Calculated properties

| Compound | Space group | Case | Theory | Remark | Defect formation energy [eV] |
|---|---|---|---|---|---|
| Sc4In3AlN8 | Pm | neutral missing nitrogen atom (next to 1 Al and 5 Sc), vs. pure elements, 32 atoms/cell | r2SCAN meta-GGA | - | 4.50 |
| Nb6CP2 | C2/m | neutral missing niobium atom (3-fold site), vs. pure elements, 27 atoms/cell | r2SCAN-L | doubtful: it includes the strain energy of another functional's geometry | 2.88 |
| Mn2Fe3Ni5 | P2/m | neutral missing iron atom (next to 3 Fe, 1 Mn and 8 Ni), vs. pure elements, 30 atoms/cell | MACE-MPA-0 (machine-learned potential) | - | 1.57 |
| MnAuO3 | P21/m | neutral interstitial hydrogen atom, vs. pure elements, 30 atoms/cell | DFT (PBEsol) | not the ground state; doubtful: it relaxed to a cell whose proportions differ from the given one's by over 8% | -0.61 |
| La2AlSi | Pmc21 | neutral Al vacancy, 32-atom cell, from the pure elements | r2SCAN meta-GGA | - | 1.71 |
| YHfPt6 | P4/mmm | neutral missing platinum atom (next to 8 Pt and 4 Y), vs. pure elements, 32 atoms/cell | PET-OMat-S (machine-learned potential) | - | 1.68 |
| La2Sc2Bi2P | I4/mmm | neutral missing lanthanum atom, vs. pure elements, 35 atoms/cell | DFT-LDA | doubtful: it includes the strain energy of another functional's geometry | 2.22 |
| CuMn4GaSe8 | I-4m2 | neutral missing selenium atom (next to 1 Cu and 3 Mn), vs. pure elements, 28 atoms/cell | HSE06 hybrid DFT | doubtful: it includes the strain energy of another functional's geometry | 1.19 |
| BaCuAsS4 | I-4 | neutral sulfur self-interstitial, vs. pure elements, 28 atoms/cell | DFT (PBEsol) | - | 0.02 |
| AgCd3PS6 | Cc | neutral cadmium self-interstitial, vs. pure elements, 44 atoms/cell | HSE06 hybrid DFT | doubtful: it includes the strain energy of another functional's geometry | 1.23 |
| InGa3N2As2 | P3m1 | neutral missing indium atom, vs. pure elements, 32 atoms/cell | r2SCAN+D4 | doubtful: it includes the strain energy of another functional's geometry | -0.76 |
| W3MoSe4Te4 | P-6m2 | neutral missing selenium atom (next to 3 Mo), vs. pure elements, 48 atoms/cell | mBEEF | doubtful: it includes the strain energy of another functional's geometry | 3.13 |
| Ti3IrO | I4/mcm | neutral interstitial hydrogen atom, vs. pure elements, 30 atoms/cell | r2SCAN+D3(BJ)-ATM | - | -0.01 |
| TiSi3TaC5 | P3m1 | neutral missing titanium atom, vs. pure elements, 40 atoms/cell | WC | doubtful: it includes the strain energy of another functional's geometry | 6.04 |
| Ti2WCu | P4/mmm | neutral missing copper atom, vs. pure elements, 32 atoms/cell | DFT (PBEsol) | - | 1.54 |
| GeO2 | Ima2 | neutral O vacancy (site 2 of 3), 36-atom cell, Ge-rich | DFT (PBEsol) | - | 0.78 |
| K2P3 | Fddd | neutral potassium self-interstitial, in the phosphorus-rich limit, using a cell of 40 atoms | r2SCAN+D3(BJ) | - | 2.41 |
| ZrAuGaSn | Pmmm | neutral missing gold atom, vs. pure elements, 32 atoms/cell | optPBE-vdW | doubtful: it includes the strain energy of another functional's geometry | 0.80 |
| CoAgCu6 | P4/mmm | neutral cobalt antisite on the silver site, vs. pure elements, 32 atoms/cell | BEEF-vdW | doubtful: it includes the strain energy of another functional's geometry | 0.22 |
| Co4PdNi | P-6m2 | neutral missing cobalt atom (next to 9 Co and 3 Pd), vs. pure elements, 54 atoms/cell | DFT (PBEsol) | - | 1.87 |
| YWO4 | C2/c | neutral W vacancy, 24-atom cell, from the pure elements | DFT (PBEsol) | - | 5.13 |
| Ti2VMo5N4 | Pmm2 | neutral Ti vacancy (site 2 of 2), 24-atom cell, from the pure elements | OFR2 | doubtful: it includes the strain energy of another functional's geometry | 3.46 |
| Ir4InSe8 | I-4m2 | neutral indium antisite on the selenium site (3-fold site), vs. pure elements, 26 atoms/cell | r2SCAN-L | doubtful: it includes the strain energy of another functional's geometry | 0.92 |
| Sc2As | P-62m | neutral As vacancy (site 1 of 2), 27-atom cell, Sc-rich | DFT (PBEsol) | - | 1.10 |